{"formula": "amorphous GaZnO_x (Ga/Zn = 2/1)", "case": "Ga atom (bonded to 5 O at 1.86 to 2.03 Å), defect-free, melt-quenched sample 4", "xc": "LAK on r²SCAN geometries", "remark": "such values missed their lab check; a learned potential made the glass", "⁷¹Ga quadrupole coupling C_Q (eQV_zz/h) [MHz]": -8.1}
{"formula": "amorphous Ga-Zn oxide (Ga:Zn = 5:1)", "case": "Ga atom (bonded to 5 O at 1.91 to 2.05 Å), defect-free, quenched sample 3", "xc": "LAK on r²SCAN geometries", "remark": "such values missed their lab check; a learned potential made the glass", "⁷¹Ga quadrupole coupling C_Q (eQV_zz/h) [MHz]": 13.6}
{"formula": "Ga₂O₃ (amorphous)", "case": "Ga atom (bonded to 4 O; 2.88 Å from the defect) at interstitial H (charge -1; as a hydroxyl; nearest metals Ga at 2.4 Å, Ga at 2.4 Å, Ga at 2.9 Å, Ga at 3.3 Å and Ga at 3.4 Å)", "xc": "LAK on r²SCAN geometries", "remark": "such values missed their lab check; a learned potential made the glass; metals trap two of the electrons; includes a lasting rearrangement of the glass", "⁷¹Ga quadrupole coupling C_Q (eQV_zz/h) [MHz]": 13.8}
{"formula": "amorphous In-Ga oxide (In:Ga = 1:5)", "case": "Ga atom (bonded to 5 O; 3.23 Å from the defect) at an O vacancy holding one H (charge -1; as H on metal; the missing O was bonded to 1 In and 2 Ga; nearest metals Ga at 1.3 Å, Ga at 1.8 Å, In at 2.4 Å, Ga at 3.1 Å and Ga at 3.6 Å)", "xc": "LAK on r²SCAN geometries", "remark": "such values missed their lab check; a learned potential made the glass; the structure isn't a minimum in HSE06; it may ionize in a larger cell; metals trap two of the electrons, and in HSE06 such forms are almost never as stable as charge +1", "⁷¹Ga quadrupole coupling C_Q (eQV_zz/h) [MHz]": -12.5}
{"formula": "amorphous GaZnO_x (Ga/Zn = 1/1)", "case": "Ga atom (bonded to 4 O; 3.85 Å from the defect) (the lower in coupling of 2 such) at an O vacancy (charge +2; the missing O was bonded to 1 Ga and 3 Zn; nearest metals Ga at 2.1 Å, Zn at 2.7 Å, Zn at 2.8 Å, Zn at 2.9 Å and Ga at 3.2 Å)", "xc": "HSE06 on r²SCAN geometries", "remark": "such values missed their lab check; a learned potential made the glass; includes a lasting rearrangement of the glass", "⁷¹Ga quadrupole coupling C_Q (eQV_zz/h) [MHz]": -17.6}
{"formula": "amorphous In-Ga oxide (In:Ga = 1:2)", "case": "Ga atom (bonded to 4 O at 1.77 to 1.94 Å), defect-free, quenched sample 4", "xc": "LAK on r²SCAN geometries", "remark": "such values missed their lab check; a learned potential made the glass", "⁷¹Ga quadrupole coupling C_Q (eQV_zz/h) [MHz]": 22.4}
{"formula": "amorphous indium gallium zinc oxide with an atomic ratio of In:Ga:Zn = 1:4:1", "case": "Ga atom (bonded to 4 O; 3.72 Å from the defect) at interstitial H (charge -1; as a hydroxyl; nearest metals In at 2.4 Å, Ga at 2.5 Å, Ga at 2.7 Å, In at 2.8 Å and In at 2.8 Å)", "xc": "LAK on r²SCAN geometries", "remark": "such values missed their lab check; a learned potential made the glass; metals trap two of the electrons, and in HSE06 such forms are almost never as stable as charge +1; includes a lasting rearrangement of the glass", "⁷¹Ga quadrupole coupling C_Q (eQV_zz/h) [MHz]": -12.3}